Simulation summary

* NaRuBi2O6 (sodium ruthenium bismuth oxide) [P2_1/c, #14]: DFT-HSE06 (remark: not the ground state) magnetic moment 0.30 μB per atom